DFT results

sodium calcium platinum oxide NaCa₃PtO₆ (R3̄c)
functional: r2SCAN meta-GGA
states at the Fermi level per eV per atom of its element (Ca 3d): 0.032
states at the Fermi level per eV per atom of its element (Pt 5d): 1.11
states at the Fermi level per eV per atom of its element (O 2p): 0.32

lithium thallium neptunium telluride LiTl₃Np₂Te₆ (C2/m)
functional: r2SCAN+rVV10
field gradient Vzz (Li): -0.014 ×10²¹ V/m²
field gradient's asymmetry (Li): 0.10
quadrupole coupling size (Li): 0.013 MHz
highest NQR line (Li): 0.007 MHz

La8Bi3AsTe4 (R-3m)
functional: r2SCAN+rVV10
band centre from the Fermi level (filled shells, Bi 6p): -2.33 eV
electrons per atom (filled shells, As 4s): 1.5
band centre from the Fermi level (filled shells, As 4s): -10.62 eV
electrons per atom (filled shells, As 4p): 3.8
band centre from the Fermi level (filled shells, As 4p): -2.65 eV
electrons per atom (filled shells, Te 5s): 1.6

intermetallic Ca₂CuAu₃Al₄ (P4̄m2)
functional: r2SCAN meta-GGA
nearest neighbours (Au–Al): 2.52 Å
nearest neighbours (Cu–Al): 2.52 Å
nearest neighbours (Ca–Au): 3.28 Å

indium titanium chloride In₃TiCl₆ (P2₁/c)
functional: r2SCAN+U+rVV10
energy above hull: 6 meV/atom
density: 3.69 g/cm³

intermetallic La₂Rh₂Sn (P4/mbm)
functional: r2SCAN meta-GGA
computed band gap with spin-orbit coupling: 0.00 eV

intermetallic Mg₅Hf (P4/mmm)
functional: r2SCAN meta-GGA
mean Bader charge (Mg): 0.37 e
mean Bader charge (Hf): -1.83 e

potassium palladium plutonium sulfide KPdPu₂S₄ (Cmcm)
functional: r2SCAN meta-GGA
volume: 24.0 Å³ per atom

sodium copper uranium telluride Na₂Cu₂UTe₄ (C2/m)
functional: r2SCAN+rVV10
plasma frequency: 1.21 eV
rms Fermi velocity: 2.22 ×10⁵ m/s
resistivity times mean free path: 117 ×10⁻¹⁶ Ω m²
lowest plasma frequency: 0.12 eV
highest plasma frequency: 2.08 eV
resistivity times mean free path along best axis: 42.4 ×10⁻¹⁶ Ω m²

Ba₅GeO₄Br₆ (C2/c)
functional: r2SCAN+rVV10
field gradient Vzz (Ge): -3.83 ×10²¹ V/m²
field gradient's asymmetry (Ge): 0.09
quadrupole coupling size (Ge): 18.2 MHz
highest NQR line (Ge): 3.03 MHz

palladium platinum boride Pd₂Pt₃B₂ (C2/m)
functional: r2SCAN meta-GGA
energy of formation: -0.21 eV per atom

Na₂Ba₆Si₄O₁₅ (P2₁/c)
functional: r2SCAN meta-GGA
hole mass (at 2° from the normal to the bc plane): 1.8 m_e
hole mass (along b): 2.3 m_e
hole mass (at 2° from c): 16 m_e